Calculated properties

intermetallic Mn5Ru (Cmmm)
functional: DFT (PBEsol)
remark: doubtful
calculated density: 9.154 g/cm³
⟨dNN⟩: 2.496 Å
lattice parameter along the a axis: 3.591 Å
b: 10.86 Å
lattice constant c: 3.496 Å
average Ru-site bond length (12 nearest neighbors): 2.532 Å

SbOF (Pna21)
functional: r²SCAN+D3(BJ)
calculated density: 5.148 g/cm³
⟨dNN⟩: 1.972 Å
b: 7.811 Å
lattice constant c: 4.461 Å
average Sb-site bond length (3 nearest neighbors): 1.973 Å

WSe2 (P63mc)
functional: r²SCAN+D3(BJ)
calculated density: 9.138 g/cm³
⟨dNN⟩: 2.529 Å
lattice parameter along the a axis: 3.300 Å
lattice constant c: 26.34 Å
shortest W–X distance (X any atom): 2.528 Å
lab value: WSe2 (P63/mmc): density = 9.32 g/cm³

intermetallic NiAlIn (F-43m)
functional: r2SCAN meta-GGA
calculated density: 6.434 g/cm³
⟨dNN⟩: 2.561 Å
mean bond length at the In site for 4-fold coordination: 2.561 Å
mean bond length at the Al site for 4-fold coordination: 2.561 Å

SrAu2InSn (Imm2)
functional: r2SCAN meta-GGA
calculated density: 9.491 g/cm³
⟨dNN⟩: 2.858 Å
lattice parameter along the a axis: 4.419 Å
b: 4.533 Å
lattice constant c: 12.49 Å
average In-site bond length (5 nearest neighbors): 2.821 Å

ordered Hg0.8Cd0.2S0.2Se0.8 (Imm2)
functional: r2SCAN meta-GGA
calculated density: 7.283 g/cm³
⟨dNN⟩: 2.625 Å
lattice parameter along the a axis: 4.338 Å
b: 21.69 Å
lattice constant c: 6.121 Å
average Hg-site bond length (4 nearest neighbors): 2.665 Å

CrGeN2 (P63/mmc)
functional: r2SCAN meta-GGA
calculated density: 6.272 g/cm³
⟨dNN⟩: 1.935 Å
lattice parameter along the a axis: 2.768 Å
lattice constant c: 12.18 Å
average Cr-site bond length (6 nearest neighbors): 1.949 Å

hafnium silver zinc nitride Hf4AgZnN2 (P-6m2)
functional: r2SCAN meta-GGA
calculated density: 12.02 g/cm³
⟨dNN⟩: 2.411 Å
lattice parameter along the a axis: 3.215 Å
lattice constant c: 14.12 Å
average Ag-site bond length (12 nearest neighbors): 3.106 Å

Fe10SiGe (C2/m)
functional: DFT (PBEsol)
calculated density: 8.364 g/cm³
⟨dNN⟩: 2.399 Å
lattice parameter along the a axis: 11.85 Å
b: 3.949 Å
lattice constant c: 6.845 Å
cell angle beta (conventional cell): 125.2 °

Sr6SeSTe4 (C2/m)
functional: r2SCAN meta-GGA
calculated density: 4.576 g/cm³
⟨dNN⟩: 3.224 Å
lattice parameter along the a axis: 24.02 Å
b: 4.606 Å
lattice constant c: 7.977 Å
cell angle beta (conventional cell): 109.4 °

intermetallic Cu7Al (Fm-3m)
functional: r2SCAN meta-GGA
calculated density: 8.312 g/cm³
⟨dNN⟩: 2.554 Å
lattice parameter along the a axis: 7.224 Å
average Cu-site bond length (12 nearest neighbors): 2.554 Å

Ni2CuZn (C2/m)
functional: r2SCAN meta-GGA
calculated density: 9.102 g/cm³
⟨dNN⟩: 2.499 Å
lattice parameter along the a axis: 8.300 Å
b: 2.537 Å
lattice constant c: 4.343 Å
cell angle beta (conventional cell): 100.7 °